Task: estimate the r2SCAN on HSE06 geometries result for an interstitial Ti atom in β-Si3N4 (charge +2, spin 1, about S6 symmetry, nucleus: Ti with 6 N at 2.39 Å, part of the defect and with the most spin) (remark: not checked against measurements).
Answer: quadrupole coupling constant eQV_zz/h for titanium-47 49.1 MHz

Task: estimate the rev-vdW-DF2 result for H atom transfer from adsorbed CH3CH2CH2CH to the Si-terminated C54-TiSi2(111) surface, leaving CH3CH2CH2C*.
Answer: stretched C-H bond length in the TS geometry (bond breaking) 1.66 angstrom, absolute value of the transition-state imaginary frequency, frozen slab 913 cm^-1, Bader charge on the adsorbate in the transition state (net) -1.71 e and ΔE_ZPE‡ for the forward reaction -0.14 eV